Computed values

| Crystal | Case | Method | Remark | Result |
|---|---|---|---|---|
| MoO(OH)Cl$_{2}$ on the Si-terminated (110) surface of Mo$_{5}$Si$_{3}$ | - | rev-vdW-DF2 | this method missed its lab check; a bond is so stretched that an adsorbate may be little more than its pieces; some starts fell apart, so it may be short-lived | energy of formation from Mo(s), HCl(g), H$_{2}$O(g) and H$_{2}$(g) -3.85 eV |
| missing oxygen atom in amorphous In-Ga-Zn oxide with In, Ga and Zn in the atomic ratio 1:1:2 | mean over sites, E$_{F}$ = E$_{c}$, versus ½O$_{2}$ | HSE06 | a learned potential made the glass; not checked against measurements; some of its traps are shallow in r2SCAN, and may ionise in a larger cell | ΔE$_{f}$ (charge 0) 3.48 eV |
| interstitial F in amorphous In-Ga-Zn oxide (In:Ga:Zn = 2:1:2) | at a site where it rests at charge -1 as a fluoride ion, with F bonded to Zn at 1.95 Å, In at 2.09 Å, Fermi level at the conduction band minimum, against ½F2 | r2SCAN | a learned potential made the glass; not checked against measurements; one site in one model | ΔE$_{f}$ (charge -1) -2.51 eV |
| ring-C5 adsorbed on Rh(211) | ring-C5: a ring of bare carbon atoms | optB88-vdW//rev-vdW-DF2 | the same calculation in rev-vdW-DF2 missed its lab check; the surface itself rearranges | ΔE$_{form}$ (ref. CH$_{4}$(g) and H$_{2}$(g)) 9.12 eV |
| interfacial O vacancy in the SiO$_{2}$/Si(001) model 2 | in a-SiO$_{2}$ 5.2 Å from interface 1, at a site bound to 2 Si, Fermi energy at the Si valence-band edge, against the isolated O$_{2}$ molecule | HSE06 | one site in one model; not checked against measurements | ΔE$_{f}$, charge state +2 6.94 eV; ΔE$_{f}$, charge state +1 7.43 eV; ΔE$_{f}$, charge state 0 5.80 eV |
| Ru(C2H5)Cp adsorbed on Ru(10-15) | - | optB88-vdW//rev-vdW-DF2 | the same calculation in rev-vdW-DF2 missed its lab check | E$_{form}$ (ref. Ru(s), CH$_{4}$(g), H$_{2}$(g)) 4.64 eV |
| Al/Ni-terminated NiAl(110) with adsorbed CH$_{3}$CH(CH$_{3}$)NCH | - | rev-vdW-DF2 | this method missed its lab check | formation energy taking CH$_{4}$(g), NH$_{3}$(g) and H$_{2}$(g) as reference states 3.10 eV |
| interstitial O$_{2}$ molecule in a-InZnO with In:Zn = 2:1 | at a site next to a void, relaxing in charge state 0 to triplet O$_{2}$ with one O not bonded to any metal and the other bonded to In at 2.56 Å, Fermi level at the CBM, relative to O$_{2}$ gas | HSE06 (relaxed in HSE06) | a learned potential made the glass; not checked against measurements, and a related check on crystals missed; without dispersion; one site in one model | ΔE$_{f}$ (charge 0) 1.44 eV; ΔE$_{f}$ (charge -1) 1.23 eV; ΔE$_{f}$ (charge -2) 0.72 eV |
| O at an interstitial site in amorphous In-Ga-Zn oxide (In:Ga:Zn = 4:1:1 at. ratio) | site relaxing to a peroxide at q = 0, first O: d(O–Zn) = 2.04 Å, d(O–In) = 2.20, 2.46 Å, second O: d(O–In) = 2.10, 2.35 Å, E$_{F}$ = E$_{CBM}$, μ_O = ½E(O$_{2}$) | HISS | a learned potential made the glass; not checked against measurements, and a related check on crystals missed; a single hole may be bound too weakly; one site in one model | ΔE$_{f}$ (charge -1) 0.34 eV |
| RuH(PF$_{3}$)$_{4}$ on the Al-terminated (100) surface of RuAl | - | RPBE//rev-vdW-DF2 | the same calculation in rev-vdW-DF2 missed its lab check; some starts fell apart, so it may be short-lived | energy of formation from Ru(s), HF(g), PH$_{3}$(g) and H$_{2}$(g) -6.12 eV |
| interstitial O in amorphous Ga-Zn oxide (Ga:Zn = 1:2) | at a site where it rests at charge 0 as a peroxide ion, with O bonded to Ga at 1.90 Å, Zn at 2.08 Å, and O bonded to Zn at 1.92 Å, Zn at 1.98 Å, Fermi level at the conduction band minimum, against ½O2 | HSE06 | a learned potential made the glass; not checked against measurements, and a related check on crystals missed; a single hole may be bound too weakly; one site in one model; a lower form of another sort isn't counted | ΔE$_{f}$ (charge -1) -0.08 eV |
| Ni(c-CCHCHCHCH)(CH$_{2}$CHCH$_{2}$) adsorbate on the (111) facet of Ni | - | r2SCAN+rVV10//rev-vdW-DF2 | the same calculation in rev-vdW-DF2 missed its lab check | E$_{form}$ (ref. Ni(s), CH$_{4}$(g), H$_{2}$(g)) 8.48 eV |
| COOH adsorbed on Co/Si-terminated CoSi(100) | - | rev-vdW-DF2 | this method missed its lab check | formation energy taking H$_{2}$O(g), CH$_{4}$(g) and H$_{2}$(g) as reference states 0.97 eV |
| NH$_{2}$ on the Al-terminated (110) surface of Al$_{3}$Ti | - | r2SCAN+rVV10//rev-vdW-DF2 | the same calculation in rev-vdW-DF2 missed its lab check | ΔE$_{form}$ (ref. NH$_{3}$(g) and H$_{2}$(g)) -1.14 eV |
| CH$_{3}$C(C)NC(CH$_{3}$)NC(CH$_{2}$)CH$_{2}$* on Cu(111) | - | RPBE//rev-vdW-DF2 | the same calculation in rev-vdW-DF2 missed its lab check | formation energy taking CH$_{4}$(g), NH$_{3}$(g) and H$_{2}$(g) as reference states 13.92 eV |
| Cl at an interstitial site in amorphous In-Ga-Zn oxide (In:Ga:Zn = 3:2:1 at. ratio) | at a site where it rests at charge -1 as a chloride ion, with Cl bonded to Ga at 2.41 Å, Zn at 2.63 Å, In at 2.68 Å, Fermi level at the conduction band minimum, against ½Cl2 | DD-PBE0 | a learned potential made the glass; not checked against measurements; one site in one model | ΔE$_{f}$ (charge -1) -1.13 eV |
| SiCl$_{2}$CH$_{3}$ on the Si-terminated (111) surface of C54-phase TiSi$_{2}$ | - | optB88-vdW//rev-vdW-DF2 | the same calculation in rev-vdW-DF2 missed its lab check | energy of formation from CH$_{4}$(g), SiH$_{4}$(g), HCl(g) and H$_{2}$(g) -2.26 eV |
| ZnI* on Mo(110) | - | r2SCAN+rVV10//rev-vdW-DF2 | the same calculation in rev-vdW-DF2 missed its lab check; a bond is so stretched that an adsorbate may be little more than its pieces | E$_{form}$ (ref. Zn(s), HI(g), H$_{2}$(g)) -2.80 eV |
| PH$_{2}$ on Al-terminated θ-CuAl$_{2}$(001) | - | optB88-vdW//rev-vdW-DF2 | the same calculation in rev-vdW-DF2 missed its lab check | ΔE$_{form}$ (ref. PH$_{3}$(g) and H$_{2}$(g)) -0.90 eV |
| Mo(CO)3 adsorbed on Si-terminated hexagonal MoSi2(10-11) | - | r2SCAN+rVV10//rev-vdW-DF2 | the same calculation in rev-vdW-DF2 missed its lab check | energy of formation from Mo(s), CH$_{4}$(g), H$_{2}$O(g) and H$_{2}$(g) 4.58 eV |
| amorphous InGaZnO$_{4}$ with one O atom replaced by F | at an O site with original bond lengths of 1.84 and 1.88 Å (Ga–O) and 2.03 Å (Zn–O), E$_{F}$ at the CBM, relative to ½F$_{2}$ and ½O$_{2}$ | DD-PBE0 | a learned potential made the glass; not checked against measurements; one site in one model | ΔE$_{f}$ (charge +1) -0.06 eV |
| Mo(NH$_{2}$)(HI)I$_{3}$ on β-Mo$_{2}$N(001) with both Mo and N atoms in the terminating layer | - | r2SCAN+rVV10//rev-vdW-DF2 | the same calculation in rev-vdW-DF2 missed its lab check; the program warned about an electronic state; some starts fell apart, so it may be short-lived | energy of formation from Mo(s), HI(g), NH$_{3}$(g) and H$_{2}$(g) -7.72 eV |
| amorphous In$_{2}$O$_{3}$ with one O atom replaced by F | O site initially coordinated by four In (2.13, 2.14, 2.31, 2.34 Å), Fermi level at the CBM, chemical potentials from ½F$_{2}$ and ½O$_{2}$ | DD-PBE0 | a learned potential made the glass; not checked against measurements; one site in one model; the ion has left its site, so it's more like an interstitial near a neutral vacancy | ΔE$_{f}$ (charge -1) -0.38 eV |
| interstitial H near the a-ZrO$_{2}$/a-SiO$_{2}$ interface | depth of 4.6 Å in amorphous ZrO$_{2}$ from interface 1, 1 O neighbor(s) in charge state +1, 3 Zr neighbor(s) in charge state -1, E$_{F}$ = E$_{VBM}$ of a-ZrO$_{2}$, referenced to molecular H$_{2}$ | HISS | one site in one model; not checked against measurements | ΔE$_{f}$, charge state +1 -4.30 eV |
| O at an interstitial site in amorphous In-Ga-Zn oxide (In:Ga:Zn = 1:3:2 at. ratio) | mean over sites, E$_{F}$ = E$_{c}$, versus ½O$_{2}$ | HISS | a learned potential made the glass; not checked against measurements, and a related check on crystals missed | ΔE$_{f}$ (charge 0) 0.95 eV; ΔE$_{f}$ (charge -2) -2.42 eV |
| CH$_{2}$CCH* on Co(0001) | - | r2SCAN+rVV10//rev-vdW-DF2 | the same calculation in rev-vdW-DF2 missed its lab check | ΔE$_{form}$ (ref. CH$_{4}$(g) and H$_{2}$(g)) 3.22 eV |
| N dopant at the O site of amorphous In-Zn-O with cation ratio In:Zn = 5:1 | O site originally coordinated by three In at 2.09, 2.10 and 2.16 Å, Fermi level at the CBM, relative to ½N$_{2}$ and ½O$_{2}$ | r2SCAN | a learned potential made the glass; not checked against measurements, and a related check on crystals missed; one site in one model; may include the glass's own relaxation | ΔE$_{f}$ (charge +1) 4.67 eV; ΔE$_{f}$ (charge -1) 4.52 eV |
| F at an interstitial site in amorphous In-Ga-Zn oxide (In:Ga:Zn = 5:1:3 at. ratio) | at a site where it rests at charge -1 as a fluoride ion, with F bonded to Ga at 2.01 Å, In at 2.24 Å, Zn at 2.44 Å, Fermi level at the conduction band minimum, against ½F2 | HSE06 | a learned potential made the glass; not checked against measurements; one site in one model | ΔE$_{f}$ (charge -1) -3.09 eV |
| (N$_{2}$)_i in amorphous In–Ga–Zn–O (In:Ga:Zn = 1:2:1) | at a void-edge site hosting molecular N$_{2}$ at q = 0, neither N coordinated to a metal, E$_{F}$ = E$_{C}$, N$_{2}$ gas reference | DD-PBE0 | a learned potential made the glass; not checked against measurements; without dispersion; one site in one model; includes a lasting rearrangement of the glass | ΔE$_{f}$ (charge 0) 1.33 eV |
| C on Si's site near the interface of SiO2 on 4H-SiC(1-100) | 1.1 Å into the 4H-SiC from interface 1, at a site bonded to 3 C + 1 O, Fermi level at the VBM of 4H-SiC, against graphite and Si | HISS | one site in one model; includes a wider rearrangement of the stack; its rebonding leaves an atom further out short of a bond; not checked against measurements | ΔE$_{f}$, charge state +2 4.57 eV |
| CH$_{2}$CHCH on the Si-terminated (111) surface of CoSi$_{2}$ | - | rev-vdW-DF2 | this method missed its lab check | ΔE$_{form}$ (ref. CH$_{4}$(g) and H$_{2}$(g)) 2.75 eV |
| Hf/N-terminated HfN(100) with adsorbed Hf(NH$_{2}$) | - | r2SCAN+rVV10//rev-vdW-DF2 | the same calculation in rev-vdW-DF2 missed its lab check | E$_{form}$ (ref. Hf(s), NH$_{3}$(g), H$_{2}$(g)) -0.05 eV |